aluminum on the indium site near the interface of a-HfO2 on a-In3GaZn2O8 (1.5 angstroms inside the In3GaZn2O8 (amorphous) from interface 1) was studied in HISS (remark: one site in one model; shallow levels aren't counted; includes a wider rearrangement of the stack), where its stable charge with the Fermi level at the VBM of amorphous In3GaZn2O8 equals 2 e and its stable charge with the Fermi level at the CBM of amorphous In3GaZn2O8 equals 0.00 e.